Q: What does r2SCAN-D4/SMD//B3LYP-D4 with no outer waters give for [SiO(H2SiO4)(OH)2]²⁻(aq) + H4SiO4(aq) ⇌ [SiO(H2SiO4)(H3SiO4)(OH)]²⁻(aq) + H2O (ligand, in any protonation state: silicate) (remark: not checked against measurements, and ωB97M-V/SMD's mean absolute error on binding constants is 8.1 log units)?
A: The log10 of the equilibrium constant at 25 °C is 8.1.

Q: What does HISS give for a Se atom occupying an O lattice site in sapphire (Al2O3) (net spin moment: 0 μB for charge +6, 1 μB for charge +5) (remark: it has rearranged away from the named sites; an unsure charge correction; such values missed their lab check)?
A: The vertical emission energy if radiative (electron capture at charge +6) is 5.71 eV and the vertical photoionization energy (hole release from charge +6) is 3.74 eV.

Task: estimate the ωB97M-V//ωB97X-D3(BJ) result for the gas-phase dissociative electron attachment e⁻ + BMe2I → BMe2 + I⁻ (remark: not checked against measurements).
Answer: thermochemical threshold energy at 0 K 0.76 eV

Q: What does LAK on r2SCAN geometries give for an O atom (bonded to 3 In; 1.97 Å from the defect) at an O vacancy (charge +2; the missing O was bonded to 3 In and 1 Zn; nearest metals In at 2.4 Å, In at 2.6 Å, Zn at 2.8 Å, In at 3.2 Å and Zn at 3.3 Å) in amorphous InGaZnO4 of low density (5.24 g/cm³) (remark: such values missed their lab check; a learned potential made the glass; includes a lasting rearrangement of the glass)?
A: The quadrupole coupling C_Q of ¹⁷O is 4.62 MHz.

Q: What does RPBE + defect scattering theory give for a substitutional Sc impurity in Ir in Fm-3m (remark: spin-orbit coupling would change it)?
A: The residual resistivity in the dilute limit is 3.31 μΩ cm per at.%.

Task: estimate the ωB97M-V without VV10//ωB97X-D3(BJ) result for gaseous NbF2Cl2 (name: dichlorodifluoroniobium).
Answer: dipole moment 1.08 D

Task: estimate the rev-vdW-DF2 result for a MeCp overlayer on Pt(111) (simulation cell of 1.29 nm² in the surface plane) (remark: a forced packing, past saturation).
Answer: work function (3.9 per nm²) 3.67 eV and mean Bader charge per adsorbate (3.9 per nm²) -0.07 e

Task: estimate the HSE06 on r2SCAN+rVV10 geometries result for Ca-doped layered hexagonal ZnO (25% of cation sites, layers held flat) (0 GPa, Zn36Ca12O48 quasirandom supercell, single configuration) (remark: not checked against measurements).
Answer: highest filled level relative to the wurtzite phase's (aligned at the anions) 0.11 eV and lowest empty level relative to the wurtzite phase's (aligned at the anions) 0.02 eV

Task: estimate the r2SCAN+rVV10 result for In-doped layered hexagonal GaN (25% of cation sites, layers held flat) (0 GPa, Ga36In12N48 quasirandom supercell, single configuration) (remark: not checked against measurements).
Answer: lattice constant a 3.403 Å and lattice constant c 4.794 Å

Q: What does r2SCAN+rVV10 give for the reaction O-H* + Mo(NtBu)2(NMe2)2 → O-Mo(NtBu)(NHtBu)(NMe2)2* (Mo(NtBu)2(NMe2)2 = bis(tert-butylimido)bis(dimethylamido)molybdenum) on methyl-terminated amorphous SiO2 with residual OH (2.8 Si-CH3 and 1.4 OH per nm²), a model of SiOCH (lateral cell area: 1.45 nm²) (remark: one patch of a glass that a learned potential made; the slab may have a lower form)?
A: The H-N distance at the transition state (a bond that the reaction forms) is 1.12 Å, the Mo-O distance at the transition state (a bond that the reaction forms) is 2.91 Å, the O-H distance at the transition state (a bond that the reaction breaks) is 1.41 Å and the lower bound on the transition state's imaginary frequency is 70 cm-1.

Q: What does r2SCAN+rVV10 give for wurtzite GaN with 16.7% Zn and 16.7% Sn on the cation sublattice (zero external stress, random alloy modelled by one Ga32Zn8Sn8N48 SQS, no domain walls) (remark: this method missed its lab check)?
A: The piezoelectric constant d33 is 3.9 pm/V, the piezoelectric constant d31 is -2.0 pm/V, the piezoelectric constant d15 is -4.2 pm/V and the piezoelectric constant d33,f of a clamped film (along c) is 2.77 pm/V.

Task: estimate the one-shot HSE06 on r2SCAN+rVV10 orbitals and geometries result for a vacuum-separated Hf0.5Zr0.5O2 (001) slab containing 6 cation planes and constructed from the tetragonal structure (space group P42/nmc) (1 NH-for-O substitution(s) per 26 Å² surface cell on each side, layer-by-layer Hf/Zr ordering, indices of the 3.6 × 3.6 × 5.2 Å bulk cell) (remark: this method missed its lab check; sensitive to the arrangement of H; the k-mesh can miss a band edge).
Answer: ionisation energy (from the bulk band edge, mean of both faces) 7.94 eV

Task: estimate the r2SCAN meta-GGA result for an O atom (bonded to 1 In and 3 Zn; 2.79 Å from the defect) at an O vacancy holding two H (charge 0; as two H on metals; the missing O was bonded to 1 In, 1 Ga and 1 Zn; nearest metals Zn at 1.9 Å, Ga at 1.9 Å, In at 2.3 Å, Zn at 3.4 Å and Zn at 3.5 Å) in amorphous indium gallium zinc oxide with an atomic ratio of In:Ga:Zn = 5:1:6 (remark: such values missed their lab check; a learned potential made the glass).
Answer: quadrupole coupling C_Q of ¹⁷O 1.98 MHz and field-gradient asymmetry η 0.35

Task: estimate the PBEsol with a finer k-mesh on r2SCAN+rVV10 geometries result for a w-Al0.67Sc0.33N(0001) capacitor (Pt(111) electrodes, shorted, V = 0) (single-domain film of 6 cation layers, minority cations ordered in zigzag chains, sharp interfaces, fcc Pt electrodes strained to the film lattice) (remark: the same calculation in HSE06 missed its lab check; the film is so thin that its interfaces distort its middle).
Answer: electron barrier (interface that the polarization points away from) 1.65 eV, electron barrier (interface that the polarization points toward) 1.85 eV, hole barrier (interface that the polarization points away from) 1.21 eV and hole barrier (interface that the polarization points toward) 1.02 eV

Task: estimate the transition-state theory on optB88-vdW//r2SCAN+rVV10 result for the reaction OctSH → SH* + C8H17* (OctSH = 1-octanethiol) on Cu (111), bare (cell footprint 1.48 nm², gas pressure set to 10 Pa) (remark: r2SCAN+rVV10 missed its lab check on sticking probabilities; with estimated vibrations).
Answer: log10 of the rate constant of the reaction from the adsorbed state in s⁻¹ (250 °C) 3.4

Q: What does harmonic transition-state theory on RPBE//rev-vdW-DF2 give for *SiBr3Cl → *SiBr3 + *Cl on t-MoSi2(112) (tetragonal phase, Si-terminated) (remark: the reactant is unbound in this method, so this means little)?
A: The log10 of the forward rate constant in s⁻¹ (200 °C) is 6.2, the log10 of the forward rate constant in s⁻¹ (300 °C) is 7.5 and the log10 of the forward rate constant in s⁻¹ (400 °C) is 8.4.